First-principles data

compound; case; functional; remark; transition level above valence band of amorphous InGa3Zn2O8 (+5/+3) [eV]
oxygen-vacancy–nitrogen complex near the interface of an amorphous Al2O3 film on amorphous InGa3Zn2O8; 4.9 Å into the amorphous InGa3Zn2O8 from interface 1; DFT (r2SCAN); "one site in one model; the glass itself may hold the carrier; the defect moves or rebonds away from this site; a lower electronic state wasn't relaxed; a nearby site is lower; a lower state of another sort isn't counted; includes a wider rearrangement of the stack; its depth differs with its charge; the same calculation in HSE06 missed its lab check"; 0.15